Computed values

We ran r2SCAN on monoclinic V2CaTeO8 (space group C2/m) and found that its magnitude of e²qQ/h at the V site is 2.17 MHz, its highest V NQR frequency is 0.461 MHz, its V_zz at the Te nucleus is 2.79 ×10²¹ V/m² and its quadrupole asymmetry parameter for tellurium is 0.00.
We ran r2SCAN on rhombohedral ZnAu4Mg2La (space group R-3m) and found that its magnitude of e²qQ/h at the Mg site is 5.03 MHz, its highest Mg NQR frequency is 1.51 MHz, its V_zz at the Zn nucleus is 1.14 ×10²¹ V/m², its quadrupole asymmetry parameter for zinc is 0.00, its magnitude of e²qQ/h at the Zn site is 3.35 MHz and its highest Zn NQR frequency is 1.00 MHz.
When monoclinic Ba2N2Se (space group C2/c) is calculated with r2SCAN+rVV10, the magnitude of e²qQ/h at the N site is 0.735 MHz, the highest N NQR frequency is 0.605 MHz, the V_zz at the Se nucleus is 1.63 ×10²¹ V/m² and the quadrupole asymmetry parameter for selenium is 0.48.
We ran r2SCAN+rVV10 on HfTiS6 (space group Pm) and found that its magnitude of e²qQ/h at the Ti site is 4.26 MHz and its highest Ti NQR frequency is 0.841 MHz.
When orthorhombic Al2GaMg5 (space group Cmcm) is calculated with r2SCAN, the magnitude of e²qQ/h at the Al site is 3.69 MHz and the highest Al NQR frequency is 1.09 MHz.
When hexagonal SnTiCo2 (space group P6_3/mmc) is calculated with r2SCAN, the magnitude of e²qQ/h at the Ti site is 44.4 MHz, the highest Ti NQR frequency is 9.52 MHz, the V_zz at the Sn nucleus is -2.59 ×10²¹ V/m² and the quadrupole asymmetry parameter for tin is 0.00.
We ran r2SCAN+U on triclinic BaCo2As2O8 (space group P-1) and found that its magnitude of e²qQ/h at the Co site is 54.3 MHz, its highest Co NQR frequency is 11.5 MHz, its V_zz at the As nucleus is 4.18 ×10²¹ V/m², its quadrupole asymmetry parameter for arsenic is 0.04, its magnitude of e²qQ/h at the As site is 31.4 MHz and its highest As NQR frequency is 15.7 MHz.
We ran r2SCAN on cubic Co4Ca3As4 (space group I-43m) and found that its magnitude of e²qQ/h at the Co site is 5.24 MHz, its highest Co NQR frequency is 1.12 MHz, its V_zz at the As nucleus is -6.74 ×10²¹ V/m², its quadrupole asymmetry parameter for arsenic is 0.00, its magnitude of e²qQ/h at the As site is 50.7 MHz and its highest As NQR frequency is 25.3 MHz.
We ran r2SCAN+rVV10 on monoclinic C15H10F5NO (space group Cc) and found that its magnitude of e²qQ/h at the N site is 3.50 MHz and its highest N NQR frequency is 2.89 MHz.
We ran r2SCAN on orthorhombic TaZrB2 (space group Amm2) and found that its magnitude of e²qQ/h at the Ta site is 919 MHz and its highest Ta NQR frequency is 197 MHz.
When ZnNiF5 (space group C2/c) is calculated with r2SCAN+U, the magnitude of e²qQ/h at the Ni site is 37.3 MHz and the highest Ni NQR frequency is 18.7 MHz.
We ran r2SCAN+U on orthorhombic NiCu2YSr2O7 (space group Ima2) and found that its magnitude of e²qQ/h at the Ni site is 30.8 MHz and its highest Ni NQR frequency is 15.4 MHz.
When Sr2MgPt4Ge3 (space group P-4m2) is calculated with r2SCAN, the magnitude of e²qQ/h at the Mg site is 3.32 MHz and the highest Mg NQR frequency is 0.997 MHz.
When Mg2MnAsO6 (space group P1) is calculated with r2SCAN+U, the magnitude of e²qQ/h at the As site is 62.9 MHz and the highest As NQR frequency is 31.5 MHz.
When FeSnSbO6 (space group P42nm) is calculated with r2SCAN+U, the magnitude of e²qQ/h at the Sb site is 61.1 MHz and the highest Sb NQR frequency is 17.7 MHz.
When tetragonal Bi4InAg3Ba2 (space group P-4m2) is calculated with r2SCAN+rVV10, the magnitude of e²qQ/h at the In site is 165 MHz and the highest In NQR frequency is 27.5 MHz.